DFT results

We ran r2SCAN+rVV10 on a free-standing (001) slab of antipolar orthorhombic (Pbca) HfO2 with 6 cation layers (clean surfaces, biaxial strain ε = -3%, indices of the 10.0 × 5.2 × 5.0 Å bulk cell) (remark: not checked against measurements; it may have no barrier to the lower form; only metastable) and found that its in-plane surface stress τ in the direction of the 5.06 Å cell vector (positive in tension) is 3.86 N/m, its tension-positive surface stress at right angles to the cell's 5.06 Å side is 3.77 N/m and its absolute in-plane shear surface stress parallel to the 5.06 Å cell edge is 0.01 N/m.
We ran r2SCAN meta-GGA on a Ga dangling bond (backed by three N) with added SH near the interface of Al2SiO5 on GaN(0001) (depth 0.8 Å in the GaN, Ga-polar (0001) face against Al2SiO5, interface 1) (remark: one site in one model; the site was built around H, so may be tight; a lower structure may be missing; the passivant also bonds to other atoms; a nearby site is lower; a lower state of another sort isn't counted; its depth differs with its charge; not checked against measurements) and found that its free-radical SH binding energy (positive for binding), total charge 0 unchanged is 1.10 eV and its SH removal energy to a free SH radical with E_F at the GaN conduction-band minimum is 1.10 eV.
When a Ni-for-Y substitution in cubic Y2O3 (Y site with O coordination number 6 and average bond distance 2.28 Å, supercell moment 1 μB for charge -2, 0 μB for charge -3, metastable atomic arrangement for charge -3) is calculated with r2SCAN meta-GGA (remark: it has rearranged away from the named sites; a lower electronic state was found; the host also self-traps holes; such barriers missed their lab check, and real ones can be far lower), the E_b (Marcus), hole capture, q = -3 is 1.85 eV.
We ran r2SCAN meta-GGA on Tc on In's site in zinc-blende InP (F-43m) (net spin 1 μB at charge +1 and 0 μB at charge 0) (remark: such barriers missed their lab check, and real ones can be far lower) and found that its classical electron capture barrier at charge +1 from the configuration coordinate diagram is 1.18 eV, its Marcus barrier height for electron trapping at the defect with charge +1 is 1.36 eV, its classical barrier to hole trapping by the defect in charge state 0, from configuration-coordinate curves is 0.10 eV and its E_b (Marcus), hole capture, q = 0 is 0.09 eV.
When a Ti atom (in C9H21O3Ti; bonded to 3 O, and to O of the surface) of the adsorbed product of the step O-SiMe3* + Ti(OiPr)4 → O-Ti(OiPr)3* + SiMe3(OiPr) (earlier: SiMe3(NMe2) binds at O-H and loses NMe2 as HNMe2) on OH-terminated α-cristobalite SiO2(101) bearing 4.9 single Si–OH groups per square nanometer (0.61 nm⁻² coverage) is calculated with r2SCAN ΔSCF on r2SCAN+rVV10 geometries (remark: not checked against measurements; the product may have lower forms; less sure for a transition metal in a compound), the core-level Ti 2p3/2 binding-energy shift (relative to Ti bonded to 4 O in gaseous Ti(OiPr)4) is 0.92 eV, the initial-state part of the Ti 2p3/2 shift (relative to Ti bonded to 4 O in gaseous Ti(OiPr)4) is 1.44 eV and the final-state (screening) part of the Ti 2p3/2 shift (relative to Ti bonded to 4 O in gaseous Ti(OiPr)4) is -0.52 eV.
We ran harmonic transition-state theory on r2SCAN+rVV10//rev-vdW-DF2 on HCOOH* → CHOH* + O* on Rh(111) with 2.5 Me-amd per nm² (1.57 nm² cell, Me-amd: N,N'-dimethylacetamidinate) (remark: the same calculation in rev-vdW-DF2 missed its lab check on clean surfaces' barriers; the barrier may be too high, as the path starts above the reactants' lowest state; the slab's lower magnetic state isn't used) and found that its log10(k_f/s⁻¹) at 200 °C is 1.1, its log10(k_f/s⁻¹) at 300 °C is 2.8, its log10(k_f/s⁻¹) at 400 °C is 4.0 and its 300 °C reverse rate constant per site at unit coverages, log10(k/s⁻¹) is 4.6.
When the reaction Ti-O + CH3OH → Ti-OCH3 + H-O of one molecule with one Ti-O bond in TiO2 (amorphous) (minimum from a search over such bonds) is calculated with r2SCAN+rVV10 (remark: barely checked against measurements; a learned potential made the glass; probably about 0.2 eV too low, to judge by coupled cluster on molecules; the search is unsure in glasses with a metal; the molecule may have easier ways to react; the attacked bond doesn't fully break), the energy of the activated complex relative to the free gas and the bare glass is 0.05 eV.
We ran RPBE on rescaled PBEsol geometries on adsorbed atomic H on the (111) surface of Co (Fm-3m) (unreconstructed, with the B step (close-packed, with a triangular microfacet), on the vicinal (332) surface with terraces 11.3 Å wide, one H per 7.3 Å of step, with H in the terrace's middle, in an fcc hollow, bonded to 3 Co of the terrace) and found that its local magnetic moment on H is 0.0 Bohr magnetons.
We ran transition-state theory on RPBE with r2SCAN+rVV10's prefactor on a single silver adatom on ruthenium (0001) subjected to 1.5% in-plane biaxial compression (remark: not checked against measurements; only a scale, as the barrier is under 3 kT) and found that its hop frequency per pathway in the easiest direction at 25 °C is 1.5e+11 s⁻¹, its hop frequency per pathway in the easiest direction at 100 °C is 2.3e+11 s⁻¹, its hop frequency per pathway in the easiest direction at 250 °C is 3.6e+11 s⁻¹ and its hop frequency per pathway in the easiest direction at 400 °C is 4.6e+11 s⁻¹.
When an O atom (bonded to 2 Ga and 1 Zn; 3.29 Å from the defect) at interstitial H (charge -1; as a hydroxyl; nearest metals Ga at 2.5 Å, Ga at 2.8 Å, Ga at 2.8 Å, Ga at 2.8 Å and Zn at 3.2 Å) in amorphous gallium zinc oxide with an atomic Ga:Zn ratio of 5:1 is calculated with r2SCAN meta-GGA (remark: not checked against measurements; a learned potential made the glass; metals trap two of the electrons; without the cell's charged background, about 0.2 eV higher per unit of positive charge; with the core hole its sign may differ), the initial-state O 1s binding energy relative to the average for oxygen in the defect-free film is -0.14 eV and the initial-state oxygen 1s core-electron binding energy minus that of the same atom without the defect is -0.24 eV.
We ran r2SCAN on HSE06 geometries on a Li-for-Ga substitution neighboring an In-for-Ga substitution in β-Ga2O3 (charge -1, spin 1/2, on the Ga site with 4 O at a mean 1.84 Å and the Ga site with 6 O at a mean 2.00 Å, about C1 symmetry, nucleus: Ga with 6 O at 1.84 to 2.12 Å, 4.21 Å from the atom with the most spin) (remark: the isotropic part lacks core polarization; in a test radical the isotropic part was over 25% off the all-electron value) and found that its gallium-69 contact hyperfine constant is -15.9 MHz and its anisotropic part (A∥ − a_iso)/2 of the ⁶⁹Ga hyperfine interaction is 0.62 MHz.
When an O atom (neighbours Ga at 1.86 Å (which has 4 O), Ga at 1.90 Å (4 O), Zn at 2.03 Å (4 O), Zn at 2.27 Å (4 O)) in amorphous InGaZnO4 of low density (5.24 g/cm³) (defect-free, quenched sample 7, 1 eV broadening, energy scale calibrated to ZnO's measured peak) is calculated with r2SCAN with half a core hole (remark: such values missed their lab check; a learned potential made the glass), the photon energy at which the O K-edge absorption cross section first reaches 0.25 Mb is 533.19 eV, the centroid energy of the O K-edge absorption spectrum between 528 and 548 eV is 539.09 eV, the E_peak (O K-edge XAS, peak 1 of 3) is 535.5 eV, the energy position of oxygen K-edge XANES peak 2 of 3 is 538.2 eV and the position of the 3rd of 3 oxygen K-edge X-ray absorption peaks is 546.1 eV.
We ran LAK on r2SCAN geometries on an O atom (bonded to 4 Zn at 1.95 to 2.05 Å) in amorphous gallium zinc oxide with an atomic Ga:Zn ratio of 1:5 (melt-quench model no. 4, without defects) (remark: such values missed their lab check; a learned potential made the glass) and found that its ¹⁷O quadrupole coupling C_Q (eQV_zz/h) is -0.61 MHz.
When the reaction O-H* + InMe2(OiPr) → O-InMe(OiPr)* + CH4 (first ligand exchange) on bixbyite In2O3(111) ALD starting surface with 3.4 bridging hydroxyls (OH) per nm² (slab model with a 1.78 nm² lateral cell) is calculated with transition-state theory on rev-vdW-DF2//r2SCAN+rVV10 (remark: r2SCAN+rVV10 missed its lab check on barriers), the common logarithm of the rate constant in s⁻¹ for the adsorbed reactant to cross the barrier at 100 °C is -3.9, the common logarithm of the rate constant in s⁻¹ for the adsorbed reactant to cross the barrier at 200 °C is -0.3, the common logarithm of the rate constant in s⁻¹ for the adsorbed reactant to cross the barrier at 300 °C is 2.1 and the common logarithm of the rate constant in s⁻¹ for the adsorbed reactant to cross the barrier at 400 °C is 3.8.
When the reaction MoCp2Cl2* → MoCp2Cl* + Cl* on Mo(110) precovered with 11.4 H per nm² (1.75 nm² cell) is calculated with harmonic transition-state theory on RPBE//rev-vdW-DF2 (remark: an adsorbed state may be short-lived; may be too fast, as any rise to the separated fragments isn't counted), the log10(k_f/s⁻¹) at 200 °C is 13.0, the log10(k_f/s⁻¹) at 300 °C is 13.1 and the log10(k_f/s⁻¹) at 400 °C is 13.1.
We ran r2SCAN meta-GGA on cubic nickel silicide Ni3Si (Pm-3m, No. 221) (L12-ordered, fully relaxed [100] tensile test) (remark: run without spin, though a magnetic state lies lower at the highest stress; past the first instability in r2SCAN) and found that its length of the most stretched Ni–Ni bond at 5% tensile strain is 2.493 Å, its length of the most stretched Ni–Ni bond at 7.5% tensile strain is 2.518 Å, its length of the most stretched Ni–Ni bond at 10% tensile strain is 2.545 Å, its length of the most stretched Ni–Ni bond at 12.5% tensile strain is 2.572 Å, its length of the most stretched Ni–Ni bond at 15% tensile strain is 2.601 Å and its length of the most stretched Ni–Ni bond at 17.5% tensile strain is 2.631 Å.